Calculated properties

When Hf3Ti3CuTe2 in No. 189 is calculated with r2SCAN+SOC (remark: doubtful: it includes the strain energy of another functional's geometry), the mixing enthalpy with respect to P-62m Hf6CuTe2 and P-62m Ti6CuTe2 is 52.81 meV per atom.